Computed values

| Crystal | Symmetry | Theory | Bulk modulus B [GPa] |
|---|---|---|---|
| Yb₃AlO | Pm3̄m | DFT-r2SCAN | 68 |
| SrIn₆ | P4/nbm | r2SCAN+rVV10 | 43 |
| niobium monoselenide | P6̄m2 | r2SCAN+rVV10 | 163 |
| Ni₃CoO₆ | R3̄ | DFT-r2SCAN | 231 |